* CsPt₂Te₃ in R3̄m: r2SCAN+rVV10 bulk elastic modulus 27 GPa
* ScGaO₃ in C2/m: DFT (r2SCAN) (remark: without LO-TO splitting) maximum zone-center phonon frequency (no LO-TO splitting) 742 cm^-1
* Fe5Ge2B in I4/mcm, (100) surface: DFT (r2SCAN) work function 4.68 eV
* Er₃CuAl₃Si₂ in P6̄2m: r2SCAN with the coupling to phonons r2SCAN electronic specific heat coefficient γ, including any spin-orbit correction 10.72 mJ/(mol K²)
* Er₃O₄Cl in Cmcm: DFT (r2SCAN) ε∞ 3.58, lowest optical phonon frequency at Γ 44 cm^-1, highest zone-centre vibrational frequency including the LO shift 660 cm^-1
* Li2SiO3 in Cmc21: an optimally tuned hybrid (PBE-based) calculated Eg^dir − Eg (optimally tuned hybrid) 0.34 eV, tuned fraction of short-range exact exchange 38.1 %, Wannier spread Ω of the orbital used for tuning 1.08 Å²
* LiGeF₃ in R3m: r2SCAN+rVV10 shear modulus G 14 GPa, elastic modulus (E) 36 GPa
* V-phase Ti₄Ni₄Si₇: DFT (r2SCAN) intermediate-to-maximum principal plasma frequency ratio 0.72, solar-weighted absorptance of a planar surface 46 %, visible light transmittance of a film 10 nm thick 25 %, plasmonic quality factor −ε1/ε2 at 633 nm 0.00, power reflection coefficient at 633 nm 52 %, reflectance contrast between polarisations at 633 nm 6 points
* Ti3Pt in Pm-3n: DFT (r2SCAN) root-mean-square Fermi speed ⟨v_F²⟩^(1/2) 2.90 10⁵ m/s, plasma frequency ωp along a 3.15 eV, intraband plasma frequency for b-axis polarisation 3.15 eV, c-axis plasma frequency 3.15 eV
* FeNi7 in Fm-3m: DFT (r2SCAN) average volume per atom 10.7 Å^3/atom
* Au₂S in Pn3̄m: MPB, on r2SCAN with the gap of HSE06 smallest distance between the centers of two waveguides for 1550 nm light 1494 nm
* Sc₇Si₂Te₂ in Imm2: r2SCAN+rVV10 bulk elastic modulus 80 GPa
* Mn₃Ni in P6₃/mmc: DFT (r2SCAN) shear modulus G 65 GPa, elastic modulus (E) 164 GPa
* Sc3VO6 in Ia-3: r2SCAN+U, with HSE06's ε∞ highest zone-centre vibrational frequency including the LO shift 732 cm^-1
* KSmO₂ in R3̄m: Boltzmann equation in r2SCAN Wigner coherence term as a fraction of the total lattice thermal conductivity at room temperature (r2SCAN, Boltzmann transport) 2.00 %, ratio of maximum to minimum directional lattice thermal conductivity at room temperature from the Boltzmann transport equation with the r2SCAN functional 2.67, lattice thermal conductivity along the least conductive direction at room temperature (r2SCAN) 3.49 W m-1 K-1, mean relative phonon linewidth at room temperature (BTE, r2SCAN) 2.30 %, r2SCAN BTE lattice thermal conductivity at room temperature, averaged over x, y and z 7.36 W m-1 K-1
* Ac₂Be₂O₅ in C2/c: hybrid DFT (HSE06) κL along the highest-κL direction (BTE, HSE06, 300 K) 2.91 W m-1 K-1